DFT results

## WF₆ on fluorinated bixbyite Y₂O₃(111) (9.3 F/nm²), coverage 0.52 per nm², intact
r²SCAN+rVV10 results
remark: one of several forms of this termination
shortest bond length between an F atom of the adsorbate and an Y atom of the surface: 2.32 angstrom
shortest bond length between an W atom of the adsorbate and an O atom of the surface: 1.85 angstrom
largest change in W-F bond length on adsorption: 0.169 angstrom